{"compound": "Ba₂Cd(HPO₄)₂(H₂PO₄)₂", "space_group": "#14", "method": "r2SCAN", "calculated band gap [eV]": 5.42}